Simulation summary

crystal	space group	theory	remark	result
cubic Sn3SiC4	P-43m, #215	GGA-PBEsol	-	harmonic average of the effective mass of holes over crystal directions 0.500 mₑ; GH 101.9 GPa; VRH Young's modulus 250.5 GPa; highest Γ-point phonon frequency of the simulation cell 691.4 cm⁻¹; mixing energy relative to SiC and SnC in the F-43m structure 61.16 meV/atom; Poisson's ratio (Voigt–Reuss–Hill average) 0.229
orthorhombic ScTaO4 (scandium orthotantalate)	Cmc21, #36	DFT-LDA	doubtful	harmonic average of the effective mass of holes over crystal directions 1.481 mₑ